Calculated properties

A neutral barium antisite on the calcium site in Ba2CaWO6 (space group I4/m) (40-atom cell, chemical potentials of the pure elements) was studied in GGA-PBEsol, where its formation energy equals 2.6 eV.